Calculated properties

amorphous Ga-Zn-O with Ga:Zn = 5:1, O atom (bonded to 3 Ga at 1.82 to 1.95 Å) (the lower in coupling of 2 such), melt-quench model no. 1, without defects by r2SCAN with semicore states (remark: such values missed their lab check; a learned potential made the glass) -> quadrupole coupling C_Q of ¹⁷O 5.60 MHz